HfLu₄Ge₂O₁₂ in C2/m, monoclinic (temperature: 300) was studied in Boltzmann equation in PET-MAD, on a structure that the potential relaxed and DFT didn't, where its average phonon thermal conductivity at 300 K from Boltzmann transport with an ML potential equals 11.39 W/(m·K), its κL along the highest-κL direction (BTE, MLIP, 300 K) equals 12.31 W/(m·K), its lowest directional lattice thermal conductivity at 300 K from the Boltzmann transport equation with a machine-learning interatomic potential equals 9.87 W/(m·K), its ratio of largest to smallest principal lattice thermal conductivity at 300 K from the phonon Boltzmann equation with a machine-learnt potential equals 1.25, its average lattice thermal conductivity without isotope scattering at 300 K from the Boltzmann transport equation with a machine-learned interatomic potential equals 11.52 W/(m·K) and its mode-averaged relative phonon linewidth ⟨Γ/ω⟩ (MLFF + BTE, 300 K) equals 1.42 %.
the sodium copper aluminum telluride NaCuAl₂Te₄ in Pmn2₁, orthorhombic was studied in r²SCAN+rVV10, where its ΔEf equals -0.54 eV per atom.
AuSbTe in C2/m, monoclinic was studied in HSE06, where its calculated bandgap energy equals 0.00 eV.
Within Boltzmann equation in r²SCAN+U, Ni₂AsO₄F in Cc, monoclinic (temperature: 300) is found to have a mean relative phonon linewidth at 300 K (r2SCAN+U) of 1.9 % and a relative coherence contribution to the lattice thermal conductivity at 300 K (r2SCAN+U) of 12 %.
NaHf₆O₂C₃N₆F₁₅ in P-6m2, hexagonal was studied in r2SCAN, where its ΔEf equals -2.85 eV per atom.
the chromium manganese silicide CrMnSi₄ in C222, orthorhombic was studied in r2SCAN, where its density equals 5.25 g/cm^3, its cohesive energy Ec equals 4.42 eV per atom and its density of states at the Fermi level equals 0.144 per eV per atom.
PtNiS₂Br₂ in R-3m, rhombohedral was studied in r²SCAN+rVV10 (remark: the magnetic order is undecided), where its maximum atomic magnetic moment μ_max equals 1.52 Bohr magnetons, its magnetisation μ0M equals 0.18 T and its energy advantage of parallel spin alignment over the best alternative arrangement equals 0.0 meV per magnetic atom.
Within r2SCAN, AgB₃O₅ in Pna2₁, orthorhombic is found to have a ΔEf of -2.17 eV per atom.
Within r2SCAN, the (110) face of sodium barium niobium oxide NaBaNb₂O₆ in Fm-3m, cubic is found to have a WF of 3.15 eV.
Within r²SCAN, from the Fermi surface, the aluminum sulfide AlS₂ in P-3m1, trigonal is found to have an average plasma frequency ωp of 4.84 eV.
Sn₃SeS₂ in Pnma, orthorhombic was studied in r²SCAN+rVV10, where its energy above the convex hull of competing phases equals 4 meV per atom.
tetragonal VLaO₄ was studied in r2SCAN, where its rigidity modulus equals 35 GPa and its Young's modulus of elasticity equals 95 GPa.